Calculated properties

| crystal | symmetry | case | functional | remark | result |
|---|---|---|---|---|---|
| Nb2CrPt9 | P4/mmm | neutral Pt vacancy (site 2 of 4), 24-atom cell | r2SCAN | - | DOS within ~0.4 eV of E_F 0.543 states/eV per atom; spin polarisation in the vicinity of the Fermi level 30.58 %; net spin magnetization integrated over the cell 8.312 μ_B; maximum spin magnetic moment on a single atom 3.676 μ_B |
| TiWCo4 | No. 187 | point defect V_Co^× (site 3 of 3), 36-atom cell | PBEsol | - | DOS within ~0.4 eV of E_F 1.421 states/eV per atom; spin polarisation in the vicinity of the Fermi level -3.41 %; net spin magnetization integrated over the cell 8.36 μ_B; maximum spin magnetic moment on a single atom 0.941 μ_B |
| SrMg6In6 | No. 12 | point defect V_Mg^× (site 2 of 3), 26-atom cell | LDA | - | DOS within ~0.4 eV of E_F 0.439 states/eV per atom |
| Ti4CuAl5 | No. 156 | point defect Cd_Al (site 4 of 5), 1 in 20 | r2SCAN+D3(BJ)-ATM | - | DOS within ~0.4 eV of E_F 0.708 states/eV per atom |
| WPd3 | No. 69 | - | HSE06 | - | DOS within ~0.4 eV of E_F 0.439 states/eV per atom |
| Ta3W13 | No. 38 | point defect C_i^×, 32-atom cell | r2SCAN+SOC | - | DOS within ~0.4 eV of E_F 0.353 states/eV per atom |
| Mg2Pd8Zn | P4/mmm | Au substituting for Mg, 25% Au | PBEsol | - | DOS within ~0.4 eV of E_F 0.789 states/eV per atom |
| Ti4C2SbP | No. 187 | point defect Ge_Sb, 1 in 4 | HSE06 | - | DOS within ~0.4 eV of E_F 0.348 states/eV per atom |
| Ba4Sr5Ir | No. 139 | point defect Sr_i^×, 30-atom cell | r2SCAN+SOC | - | DOS within ~0.4 eV of E_F 1.111 states/eV per atom |
| Mg4In3 | No. 176 | - | HISS | - | DOS within ~0.4 eV of E_F 0.343 states/eV per atom |
| Sc4AsSe4 | No. 87 | - | HISS | - | DOS within ~0.4 eV of E_F 0.255 states/eV per atom |
| Mg2Ir5AlB2 | P4/mbm | neutral Mg-on-Ir antisite (4-fold site), 40-atom cell | PBEsol | - | DOS within ~0.4 eV of E_F 0.269 states/eV per atom |
| rhombohedral LaNiO3 | - | point defect Li_Ni, 1 in 8 | HSE06 | - | DOS within ~0.4 eV of E_F 0.071 states/eV per atom; spin polarisation in the vicinity of the Fermi level 99.49 %; net spin magnetization integrated over the cell 5 μ_B; maximum spin magnetic moment on a single atom 1.429 μ_B |
| PdAu9Ag2 | No. 123 | point defect Pd_Ag^×, 24-atom cell | r2SCAN | - | DOS within ~0.4 eV of E_F 0.293 states/eV per atom |
| ordered Mg3In0.5Al0.5 | No. 123 | point defect V_In^×, 32-atom cell | r2SCAN | - | DOS within ~0.4 eV of E_F 0.372 states/eV per atom |
| Ta3Co | No. 223 | point defect Au_Co, 1 in 8 | PBEsol | - | DOS within ~0.4 eV of E_F 0.848 states/eV per atom |
| La5Pd2Ga | Fmmm | neutral La vacancy (14-fold site), 32-atom cell | r2SCAN | - | DOS within ~0.4 eV of E_F 1.025 states/eV per atom |
| Fe6GaGe | No. 187 | point defect N_i^×, 24-atom cell | HSE06 | - | DOS within ~0.4 eV of E_F 0.356 states/eV per atom; spin polarisation in the vicinity of the Fermi level -30.66 %; net spin magnetization integrated over the cell 49.13 μ_B; maximum spin magnetic moment on a single atom 2.939 μ_B |
| Ta2PdSe6 | No. 12 | - | HSEsol | - | DOS within ~0.4 eV of E_F 0.110 states/eV per atom |
| LaGa3 | No. 194 | point defect V_La^×, 24-atom cell | SCAN | - | DOS within ~0.4 eV of E_F 0.402 states/eV per atom |
| ordered BaMg0.75Cd0.25 | No. 229 | - | PBEsol | - | DOS within ~0.4 eV of E_F 0.933 states/eV per atom; Hill shear modulus 11.10 GPa; E_Hill 27.88 GPa; highest phonon frequency at q = 0 for the cell used in the calculation 160.8 cm⁻¹; enthalpy of mixing ΔH_mix from the Pmma end members BaMg and BaCd 4.702 meV per atom; Poisson's ratio (Hill) 0.256 |
| Y3Pd2 | No. 148 | point defect Sc_Y (10-fold site), 1 in 18 | r2SCAN+SOC | - | DOS within ~0.4 eV of E_F 0.947 states/eV per atom |
| Ta3B2 | P4/mbm | Ga substituting for B, 12.5% Ga | PBEsol | doubtful: the average over energy may be far from the value at the Fermi level itself, and can even change the other way | DOS within ~0.4 eV of E_F 0.298 states/eV per atom |
| Mg3Sc4Cu | No. 123 | point defect Li_Mg (13-fold site), 1 in 12 | r2SCAN+D3(BJ) | - | DOS within ~0.4 eV of E_F 0.910 states/eV per atom |